Calculated properties

AuSb2F12 [P-1] by r2SCAN+rVV10 and HSE06 → highest infrared-active longitudinal optical mode frequency 720 cm^-1
bismuth scandate (BiScO3) [Pnma] by r2SCAN → highest infrared-active longitudinal optical mode frequency 657 cm^-1
Ag2PdF4 [I4/mmm] by r2SCAN → highest infrared-active longitudinal optical mode frequency 543 cm^-1
Y2MnFeO6 [P21/c] by r2SCAN+U and HSE06 → highest infrared-active longitudinal optical mode frequency 707 cm^-1